Cd5SeTe4 in C2/m by LDA => density of states within about 0.2 eV of the Fermi level 0.339 states/eV per atom
Cd$_{5}$SnS$_{2}$Se$_{4}$ in P3m1 by r2SCAN+D3(BJ) => electron effective mass 0.20 electron masses
RhCs2Cl3I3 in R3m, rhombohedral by PW91 => magnetic moment 0.1 μB per atom
Sc$_{4}$Al$_{3}$N$_{7}$ in R-3m, under biaxial strain of +2% in the (0001) plane by r2SCAN => lattice constant a 3.119 Å, lattice constant c 51.94 Å, density 4.085 g/cm³, mean distance to the nearest neighbour 2.169 Å, shortest distance from Al to its first shell of neighbours 2.119 Å, longest distance from Al to its first shell of neighbours 2.138 Å